With PBEsol, we obtain for tetragonal SrAg<sub>2</sub>GaSi (No. 107) an atomic volume of 20 A^3/atom. With LAK, we obtain for tetragonal Ti<sub>2</sub>LiSb<sub>3</sub> (No. 115) an atomic volume of 21 A^3/atom.